Computed values

Task: estimate the WC result for the (110) surface plane of NiPtFe2 in Pmmm (8.5 Å thick layer).
Answer: density of states within about 0.2 eV of the Fermi level 0.873 states/eV per atom, spin polarisation near the Fermi level -55.84 % and largest spin moment on one atom 2.855 μB

Task: estimate the GGA-PBEsol result for NbRuO4 in Cmmm.
Answer: density of states within about 0.2 eV of the Fermi level 0.689 states/eV per atom, shear modulus (Hill average) 78.73 GPa and Young's modulus (Hill average) 214.4 GPa